[transition-state theory on HSE06-D3(BJ)//r2SCAN+rVV10] methylated amorphous SiO2 with 2.8 Si-CH3/nm² and 1.4 OH/nm² (model of SiOCH), Mo(CO)6 adsorbed, supercell area 1.45 nm², p_gas = 10 Pa (remark: not checked against measurements; one patch of a glass that a learned potential made; the slab may have a lower form): log10 θeq of the intact molecule at 250 °C, neglecting reactions = -7.0
[transition-state theory on rev-vdW-DF2//r2SCAN+rVV10] non-crystalline Si3N4 with 4.3 surface NH2 and 4.3 surface NH per square nanometer, tricarbonyl(cycloheptatriene)molybdenum adsorbed, supercell area 1.16 nm², p_gas = 10 Pa (remark: not checked against measurements; one patch of a glass that a learned potential made; the slab has a lower form): log10 θeq of the intact molecule at 250 °C, neglecting reactions = -7.1
[transition-state theory on rev-vdW-DF2//r2SCAN+rVV10] bare (110) face of tungsten, HfCl4 adsorbed on a full inhibitor layer of 1,2-ethanedithiol (bound by ethanedithiol → C2H4* + 2 S* + H2; 2.0 per nm²), supercell area 1.48 nm², p_gas = 10 Pa (remark: not checked against measurements; the inhibitors move aside, over an unknown barrier; with estimated vibrations): log10 θeq of the intact molecule at 250 °C, neglecting reactions = -5.9
[transition-state theory on optB88-vdW//r2SCAN+rVV10] bare (0001) face of ruthenium, tricarbonyl(trimethylenemethane)ruthenium adsorbed on a full inhibitor layer of benzenethiol (bound by PhSH → C6H5* + S* + ½ H2; 1.9 per nm²), supercell area 1.57 nm², p_gas = 10 Pa (remark: not checked against measurements; it binds more strongly between the inhibitors; rates may be too high at low temperature; with estimated vibrations): log10 θeq of the intact molecule at 250 °C, neglecting reactions = -7.6